{"formula": "CaGaSn", "sg": "P63/mmc", "case": "r2SCAN structure", "xc": "HSE06 + Boltzmann transport with a constant relaxation time", "remark": "the same calculation in r2SCAN missed its lab check on Hall coefficients for a constant mean free path; a component's sign depends on the scattering that is assumed", "low-field Hall coefficient R_0 for H ∥ a at T = 295 K [×10⁻¹⁰ m³/C]": -9.25, "low-field ordinary Hall coeff. (295 K, B ∥ c, n-type negative) [×10⁻¹⁰ m³/C]": 1.81, "ordinary Hall effect (OHE) coefficient averaged over orientations at 295 K (weak field, negative for electrons) [×10⁻¹⁰ m³/C]": -5.57}
{"formula": "Ni2GeP", "sg": "Pbcm", "case": "structure relaxed with r2SCAN, axes chosen so that a > b > c", "xc": "PBEsol + Boltzmann transport with a constant relaxation time", "remark": "the same calculation in r2SCAN missed its lab check on Hall coefficients for a constant mean free path", "low-field Hall coefficient R_0 for H ∥ a at T = 295 K [×10⁻¹⁰ m³/C]": 1.25, "initial slope dρ_H/dB of the ordinary Hall resistivity for B ∥ b at 295 K (negative if electron-like) [×10⁻¹⁰ m³/C]": 0.322, "low-field ordinary Hall coeff. (295 K, B ∥ c, n-type negative) [×10⁻¹⁰ m³/C]": -1.14, "ordinary Hall effect (OHE) coefficient averaged over orientations at 295 K (weak field, negative for electrons) [×10⁻¹⁰ m³/C]": 0.146}
{"formula": "HgPd5Se", "sg": "P4/mmm", "case": "r²SCAN geometry", "xc": "PBEsol + Boltzmann transport with a constant mean free path", "remark": "the same calculation in r2SCAN missed its lab check; a component's sign depends on the scattering that is assumed", "low-field Hall coefficient R_0 for H ∥ a at T = 295 K [×10⁻¹⁰ m³/C]": 4.46, "low-field ordinary Hall coeff. (295 K, B ∥ c, n-type negative) [×10⁻¹⁰ m³/C]": -2.02, "ordinary Hall effect (OHE) coefficient averaged over orientations at 295 K (weak field, negative for electrons) [×10⁻¹⁰ m³/C]": 2.30}
{"formula": "ZrCd", "sg": "P4/nmm", "xc": "RPBE + Boltzmann transport with electron-phonon scattering", "remark": "the same calculation in r2SCAN missed its lab check on Hall coefficients for a constant mean free path", "low-field Hall coefficient R_0 for H ∥ a at T = 295 K [×10⁻¹⁰ m³/C]": 4.89, "low-field ordinary Hall coeff. (295 K, B ∥ c, n-type negative) [×10⁻¹⁰ m³/C]": 1.02, "ordinary Hall effect (OHE) coefficient averaged over orientations at 295 K (weak field, negative for electrons) [×10⁻¹⁰ m³/C]": 3.60, "phonon-limited Hall mobility at 295 K from direction-averaged transport coefficients [cm²/(V s)]": 13}
{"formula": "Rh2Sb", "sg": "Pnma", "case": "r2SCAN structure, axes b < a < c", "xc": "r2SCAN + Boltzmann transport with a constant mean free path", "remark": "this method missed its lab check", "low-field Hall coefficient R_0 for H ∥ a at T = 295 K [×10⁻¹⁰ m³/C]": 0.830, "initial slope dρ_H/dB of the ordinary Hall resistivity for B ∥ b at 295 K (negative if electron-like) [×10⁻¹⁰ m³/C]": 9.22, "low-field ordinary Hall coeff. (295 K, B ∥ c, n-type negative) [×10⁻¹⁰ m³/C]": 2.79, "ordinary Hall effect (OHE) coefficient averaged over orientations at 295 K (weak field, negative for electrons) [×10⁻¹⁰ m³/C]": 4.28}
{"formula": "Pb5Sc6", "sg": "Ibam", "case": "r²SCAN meta-GGA geometry, axes labelled b, a, c from longest to shortest", "xc": "PBEsol + Boltzmann transport with a constant relaxation time", "remark": "the same calculation in r2SCAN missed its lab check on Hall coefficients for a constant mean free path; a component's sign depends on the scattering that is assumed", "low-field Hall coefficient R_0 for H ∥ a at T = 295 K [×10⁻¹⁰ m³/C]": 11.2, "initial slope dρ_H/dB of the ordinary Hall resistivity for B ∥ b at 295 K (negative if electron-like) [×10⁻¹⁰ m³/C]": 13.1, "low-field ordinary Hall coeff. (295 K, B ∥ c, n-type negative) [×10⁻¹⁰ m³/C]": 1.04, "ordinary Hall effect (OHE) coefficient averaged over orientations at 295 K (weak field, negative for electrons) [×10⁻¹⁰ m³/C]": 8.45}
{"formula": "Pd2LuSi2", "sg": "I4/mmm", "case": "r²SCAN geometry", "xc": "r2SCAN + Boltzmann transport with a constant relaxation time", "remark": "this method missed its lab check on Hall coefficients for a constant mean free path", "low-field Hall coefficient R_0 for H ∥ a at T = 295 K [×10⁻¹⁰ m³/C]": 0.812, "low-field ordinary Hall coeff. (295 K, B ∥ c, n-type negative) [×10⁻¹⁰ m³/C]": -0.915, "ordinary Hall effect (OHE) coefficient averaged over orientations at 295 K (weak field, negative for electrons) [×10⁻¹⁰ m³/C]": 0.236}
{"formula": "L11 CuPt", "sg": "R-3m", "case": "r²SCAN geometry", "xc": "PBEsol + Boltzmann transport with a constant mean free path", "remark": "the same calculation in r2SCAN missed its lab check; the mean Hall coefficient's sign depends on the scattering that is assumed; so anisotropic that a polycrystal's value can lie far from the mean", "low-field Hall coefficient R_0 for H ∥ a at T = 295 K [×10⁻¹⁰ m³/C]": -0.451, "low-field ordinary Hall coeff. (295 K, B ∥ c, n-type negative) [×10⁻¹⁰ m³/C]": 0.611, "ordinary Hall effect (OHE) coefficient averaged over orientations at 295 K (weak field, negative for electrons) [×10⁻¹⁰ m³/C]": -0.097}
{"formula": "AuLa", "sg": "Cmcm", "case": "axes a < c < b", "xc": "r2SCAN + Boltzmann transport with electron-phonon scattering", "remark": "this method missed its lab check on Hall coefficients for a constant mean free path", "low-field Hall coefficient R_0 for H ∥ a at T = 295 K [×10⁻¹⁰ m³/C]": -2.08, "initial slope dρ_H/dB of the ordinary Hall resistivity for B ∥ b at 295 K (negative if electron-like) [×10⁻¹⁰ m³/C]": -2.59, "low-field ordinary Hall coeff. (295 K, B ∥ c, n-type negative) [×10⁻¹⁰ m³/C]": -2.19, "ordinary Hall effect (OHE) coefficient averaged over orientations at 295 K (weak field, negative for electrons) [×10⁻¹⁰ m³/C]": -2.29, "phonon-limited Hall mobility at 295 K from direction-averaged transport coefficients [cm²/(V s)]": 9.7}
{"formula": "orthorhombic CuSe2", "case": "r²SCAN meta-GGA geometry, axes labelled b, a, c from longest to shortest", "xc": "r2SCAN with spin–orbit coupling + Boltzmann transport with a constant relaxation time", "remark": "the same calculation in r2SCAN missed its lab check on Hall coefficients for a constant mean free path", "low-field Hall coefficient R_0 for H ∥ a at T = 295 K [×10⁻¹⁰ m³/C]": 1.43, "initial slope dρ_H/dB of the ordinary Hall resistivity for B ∥ b at 295 K (negative if electron-like) [×10⁻¹⁰ m³/C]": 2.54, "low-field ordinary Hall coeff. (295 K, B ∥ c, n-type negative) [×10⁻¹⁰ m³/C]": 3.46, "ordinary Hall effect (OHE) coefficient averaged over orientations at 295 K (weak field, negative for electrons) [×10⁻¹⁰ m³/C]": 2.48}
{"formula": "Rh2CsAs2", "sg": "I4/mmm", "case": "r²SCAN geometry", "xc": "LAK + Boltzmann transport with a constant relaxation time", "remark": "the same calculation in r2SCAN missed its lab check on Hall coefficients for a constant mean free path; so anisotropic that a polycrystal's value can lie far from the mean", "low-field Hall coefficient R_0 for H ∥ a at T = 295 K [×10⁻¹⁰ m³/C]": -4.41, "low-field ordinary Hall coeff. (295 K, B ∥ c, n-type negative) [×10⁻¹⁰ m³/C]": -6.34, "ordinary Hall effect (OHE) coefficient averaged over orientations at 295 K (weak field, negative for electrons) [×10⁻¹⁰ m³/C]": -5.05}
{"formula": "NiLaAsO", "sg": "P4/nmm", "case": "r²SCAN geometry", "xc": "LAK + Boltzmann transport with a constant relaxation time", "remark": "the same calculation in r2SCAN missed its lab check on Hall coefficients for a constant mean free path; the mean Hall coefficient's sign depends on the scattering that is assumed; so anisotropic that a polycrystal's value can lie far from the mean; numerically unsure, as it hardly conducts in one direction", "low-field Hall coefficient R_0 for H ∥ a at T = 295 K [×10⁻¹⁰ m³/C]": -3.44, "low-field ordinary Hall coeff. (295 K, B ∥ c, n-type negative) [×10⁻¹⁰ m³/C]": -1.21, "ordinary Hall effect (OHE) coefficient averaged over orientations at 295 K (weak field, negative for electrons) [×10⁻¹⁰ m³/C]": -2.70}
{"formula": "Sn2Cu5Te7", "sg": "C2", "case": "r2SCAN-optimized geometry with lattice parameters b < c < a", "xc": "LAK + Boltzmann transport with a constant mean free path", "remark": "the same calculation in r2SCAN missed its lab check; without dispersion, so weakly bound layers or chains may lie too far apart", "ordinary Hall effect (OHE) coefficient averaged over orientations at 295 K (weak field, negative for electrons) [×10⁻¹⁰ m³/C]": 16.6}
{"formula": "6R-CaGe2", "case": "r²SCAN geometry", "xc": "LAK + Boltzmann transport with a constant mean free path", "remark": "the same calculation in r2SCAN missed its lab check; the mean Hall coefficient's sign depends on the scattering that is assumed", "low-field Hall coefficient R_0 for H ∥ a at T = 295 K [×10⁻¹⁰ m³/C]": -63.1, "low-field ordinary Hall coeff. (295 K, B ∥ c, n-type negative) [×10⁻¹⁰ m³/C]": -74.3, "ordinary Hall effect (OHE) coefficient averaged over orientations at 295 K (weak field, negative for electrons) [×10⁻¹⁰ m³/C]": -66.8}
{"formula": "SrPtIn2", "sg": "Cmcm", "case": "r2SCAN structure, axes a < c < b", "xc": "r2SCAN + Boltzmann transport with a constant relaxation time", "remark": "this method missed its lab check on Hall coefficients for a constant mean free path", "low-field Hall coefficient R_0 for H ∥ a at T = 295 K [×10⁻¹⁰ m³/C]": -4.68, "initial slope dρ_H/dB of the ordinary Hall resistivity for B ∥ b at 295 K (negative if electron-like) [×10⁻¹⁰ m³/C]": 2.68, "low-field ordinary Hall coeff. (295 K, B ∥ c, n-type negative) [×10⁻¹⁰ m³/C]": -0.127, "ordinary Hall effect (OHE) coefficient averaged over orientations at 295 K (weak field, negative for electrons) [×10⁻¹⁰ m³/C]": -0.711}
{"formula": "PbPdLa", "sg": "P-62m", "case": "r²SCAN geometry", "xc": "PBEsol + Boltzmann transport with a constant relaxation time", "remark": "the same calculation in r2SCAN missed its lab check on Hall coefficients for a constant mean free path; so anisotropic that a polycrystal's value can lie far from the mean", "low-field Hall coefficient R_0 for H ∥ a at T = 295 K [×10⁻¹⁰ m³/C]": 5.37, "low-field ordinary Hall coeff. (295 K, B ∥ c, n-type negative) [×10⁻¹⁰ m³/C]": -17.1, "ordinary Hall effect (OHE) coefficient averaged over orientations at 295 K (weak field, negative for electrons) [×10⁻¹⁰ m³/C]": -2.13}